{"formula": "B7N4P3", "sg": "I-4m2", "xc": "PBEsol", "elastic tensor component C33 [GPa]": 513.7, "elastic tensor component C44 [GPa]": 253.0, "Poisson's ratio (Voigt–Reuss–Hill average)": 0.155, "estimated Vickers hardness (empirical correlation) [GPa]": 34.39, "longitudinal wave velocity of the polycrystalline aggregate [km/s]": 13.01, "speed of sound (shear waves, polycrystal) [km/s]": 8.309}
{"formula": "PdTiZr", "sg": "No. 123", "xc": "HSE06", "elastic tensor component C33 [GPa]": 186.6, "elastic tensor component C44 [GPa]": 70.88, "Poisson's ratio (Voigt–Reuss–Hill average)": 0.318, "longitudinal wave velocity of the polycrystalline aggregate [km/s]": 5.363, "speed of sound (shear waves, polycrystal) [km/s]": 2.773, "elastic-constant Debye temperature TD [K]": 352.9}
{"formula": "In2Al2YLa", "sg": "No. 164", "xc": "PBEsol", "elastic tensor component C33 [GPa]": 82.23, "elastic tensor component C44 [GPa]": 63.30, "polarization-averaged intraband plasma energy [eV]": 3.914, "ħω_p,ab [eV]": 3.532, "Drude plasma energy ħω_p along the c axis [eV]": 4.583, "(ρλ)_avg over directions [10⁻¹⁶ Ω m²]": 17.30}
{"formula": "TiYN", "sg": "No. 129", "xc": "HSE06", "elastic tensor component C33 [GPa]": 290.6, "elastic tensor component C44 [GPa]": 110.5, "Poisson's ratio (Voigt–Reuss–Hill average)": 0.217, "longitudinal wave velocity of the polycrystalline aggregate [km/s]": 7.322, "speed of sound (shear waves, polycrystal) [km/s]": 4.404, "elastic-constant Debye temperature TD [K]": 576.3}
{"formula": "Al5PtRu4", "sg": "No. 123", "xc": "PBEsol", "elastic tensor component C33 [GPa]": 347.0, "elastic tensor component C44 [GPa]": 120.2, "Poisson's ratio (Voigt–Reuss–Hill average)": 0.295, "longitudinal wave velocity of the polycrystalline aggregate [km/s]": 6.230, "speed of sound (shear waves, polycrystal) [km/s]": 3.359, "elastic-constant Debye temperature TD [K]": 470.6}
{"formula": "InTa4C2P", "sg": "No. 187", "xc": "HSE06", "elastic tensor component C33 [GPa]": 343.8, "elastic tensor component C44 [GPa]": 153.6, "Poisson's ratio (Voigt–Reuss–Hill average)": 0.251, "longitudinal wave velocity of the polycrystalline aggregate [km/s]": 5.465, "speed of sound (shear waves, polycrystal) [km/s]": 3.152, "elastic-constant Debye temperature TD [K]": 427.7}
{"formula": "Mg2B", "sg": "P-3m1", "xc": "r2SCAN", "elastic tensor component C33 [GPa]": 107.8, "elastic tensor component C44 [GPa]": 22.79, "Poisson's ratio (Voigt–Reuss–Hill average)": 0.232, "longitudinal wave velocity of the polycrystalline aggregate [km/s]": 7.819, "speed of sound (shear waves, polycrystal) [km/s]": 4.622, "elastic-constant Debye temperature TD [K]": 607.1}
{"formula": "Al2ZnCuAu2Sc2", "sg": "No. 115", "xc": "PBEsol", "elastic tensor component C33 [GPa]": 134.9, "elastic tensor component C44 [GPa]": 63.26, "Poisson's ratio (Voigt–Reuss–Hill average)": 0.366, "longitudinal wave velocity of the polycrystalline aggregate [km/s]": 4.422, "speed of sound (shear waves, polycrystal) [km/s]": 2.035, "elastic-constant Debye temperature TD [K]": 269.8}
{"formula": "In4NP2Sb", "sg": "No. 156", "xc": "PBEsol", "elastic tensor component C33 [GPa]": 123.8, "elastic tensor component C44 [GPa]": 20.95, "Poisson's ratio (Voigt–Reuss–Hill average)": 0.336, "estimated Vickers hardness (empirical correlation) [GPa]": 3.542, "longitudinal wave velocity of the polycrystalline aggregate [km/s]": 4.149, "speed of sound (shear waves, polycrystal) [km/s]": 2.062}
{"formula": "CuPtW", "sg": "No. 129", "xc": "PBEsol", "elastic tensor component C33 [GPa]": 310.6, "elastic tensor component C44 [GPa]": 113.2, "Poisson's ratio (Voigt–Reuss–Hill average)": 0.322, "longitudinal wave velocity of the polycrystalline aggregate [km/s]": 4.683, "speed of sound (shear waves, polycrystal) [km/s]": 2.401, "elastic-constant Debye temperature TD [K]": 332.3}
{"formula": "Al2MgTe4", "sg": "No. 111", "xc": "PBEsol", "elastic tensor component C33 [GPa]": 39.87, "elastic tensor component C44 [GPa]": 17.45, "Poisson's ratio (Voigt–Reuss–Hill average)": 0.295, "longitudinal wave velocity of the polycrystalline aggregate [km/s]": 3.430, "speed of sound (shear waves, polycrystal) [km/s]": 1.849, "elastic-constant Debye temperature TD [K]": 194.4}
{"formula": "RhTiSi", "sg": "No. 194", "xc": "HSE06", "elastic tensor component C33 [GPa]": 285.6, "elastic tensor component C44 [GPa]": 43.17, "Poisson's ratio (Voigt–Reuss–Hill average)": 0.350, "longitudinal wave velocity of the polycrystalline aggregate [km/s]": 6.494, "speed of sound (shear waves, polycrystal) [km/s]": 3.116, "elastic-constant Debye temperature TD [K]": 435.2}
{"formula": "CdGeTeO6", "sg": "No. 149", "xc": "PBEsol", "elastic tensor component C33 [GPa]": 145.4, "elastic tensor component C44 [GPa]": 37.56, "Poisson's ratio (Voigt–Reuss–Hill average)": 0.315, "longitudinal wave velocity of the polycrystalline aggregate [km/s]": 5.694, "speed of sound (shear waves, polycrystal) [km/s]": 2.961, "elastic-constant Debye temperature TD [K]": 431.1}
{"formula": "CsGeO6I", "sg": "No. 149", "xc": "PBEsol", "elastic tensor component C33 [GPa]": 62.19, "elastic tensor component C44 [GPa]": 12.96, "Poisson's ratio (Voigt–Reuss–Hill average)": 0.297, "longitudinal wave velocity of the polycrystalline aggregate [km/s]": 4.443, "speed of sound (shear waves, polycrystal) [km/s]": 2.385, "elastic-constant Debye temperature TD [K]": 309.8}
{"formula": "GaCuMg4", "sg": "No. 97", "xc": "HSE03", "elastic tensor component C33 [GPa]": 83.47, "elastic tensor component C44 [GPa]": 29.00, "Poisson's ratio (Voigt–Reuss–Hill average)": 0.329}
{"formula": "LiRbTeF6", "sg": "No. 149", "xc": "PBEsol+D3", "elastic tensor component C33 [GPa]": 38.14, "elastic tensor component C44 [GPa]": 16.76, "Poisson's ratio (Voigt–Reuss–Hill average)": 0.383, "longitudinal wave velocity of the polycrystalline aggregate [km/s]": 3.494, "speed of sound (shear waves, polycrystal) [km/s]": 1.521, "elastic-constant Debye temperature TD [K]": 197.1}
{"formula": "InVTiC", "sg": "No. 187", "xc": "PBEsol", "elastic tensor component C33 [GPa]": 264.1, "elastic tensor component C44 [GPa]": 104.3, "Poisson's ratio (Voigt–Reuss–Hill average)": 0.224, "longitudinal wave velocity of the polycrystalline aggregate [km/s]": 6.314, "speed of sound (shear waves, polycrystal) [km/s]": 3.766, "elastic-constant Debye temperature TD [K]": 517.3}
{"formula": "ordered LaAs0.5Sb0.5", "sg": "No. 123", "xc": "HSE06", "elastic tensor component C33 [GPa]": 147.1, "elastic tensor component C44 [GPa]": 27.20, "Poisson's ratio (Voigt–Reuss–Hill average)": 0.241, "longitudinal wave velocity of the polycrystalline aggregate [km/s]": 4.304, "speed of sound (shear waves, polycrystal) [km/s]": 2.513, "elastic-constant Debye temperature TD [K]": 260.6}
{"formula": "Pt2ZrMgSr", "sg": "No. 119", "xc": "HSE06", "elastic tensor component C33 [GPa]": 141.7, "elastic tensor component C44 [GPa]": 18.77, "Poisson's ratio (Voigt–Reuss–Hill average)": 0.359, "longitudinal wave velocity of the polycrystalline aggregate [km/s]": 3.768, "speed of sound (shear waves, polycrystal) [km/s]": 1.768, "elastic-constant Debye temperature TD [K]": 209.1}
{"formula": "AlZn2AgSe4", "sg": "No. 121", "xc": "PBEsol", "elastic tensor component C33 [GPa]": 82.12, "elastic tensor component C44 [GPa]": 32.02, "Poisson's ratio (Voigt–Reuss–Hill average)": 0.336, "longitudinal wave velocity of the polycrystalline aggregate [km/s]": 4.276, "speed of sound (shear waves, polycrystal) [km/s]": 2.127, "elastic-constant Debye temperature TD [K]": 249.2}
{"formula": "InKO2", "sg": "No. 194", "xc": "LDA", "elastic tensor component C33 [GPa]": 180.5, "elastic tensor component C44 [GPa]": 43.39, "Poisson's ratio (Voigt–Reuss–Hill average)": 0.282, "longitudinal wave velocity of the polycrystalline aggregate [km/s]": 5.682, "speed of sound (shear waves, polycrystal) [km/s]": 3.132, "elastic-constant Debye temperature TD [K]": 433.2}
{"formula": "VMoB4", "sg": "No. 191", "xc": "PBEsol", "elastic tensor component C33 [GPa]": 460.5, "elastic tensor component C44 [GPa]": 188.5, "polarization-averaged intraband plasma energy [eV]": 6.736, "ħω_p,ab [eV]": 6.422, "Drude plasma energy ħω_p along the c axis [eV]": 7.324, "(ρλ)_avg over directions [10⁻¹⁶ Ω m²]": 6.628}
{"formula": "Zn3ScY2", "sg": "No. 123", "xc": "PBEsol", "elastic tensor component C33 [GPa]": 106.4, "elastic tensor component C44 [GPa]": 50.11, "polarization-averaged intraband plasma energy [eV]": 3.607, "ħω_p,ab [eV]": 3.857, "Drude plasma energy ħω_p along the c axis [eV]": 3.047, "(ρλ)_avg over directions [10⁻¹⁶ Ω m²]": 12.21}
{"formula": "GaCuHf", "sg": "No. 187", "xc": "HSE06", "elastic tensor component C33 [GPa]": 213.1, "elastic tensor component C44 [GPa]": 104.2, "ω_max(Γ) of the simulation cell [cm-1]": 244.3, "Poisson's ratio (Voigt–Reuss–Hill average)": 0.226, "longitudinal wave velocity of the polycrystalline aggregate [km/s]": 4.857, "speed of sound (shear waves, polycrystal) [km/s]": 2.890}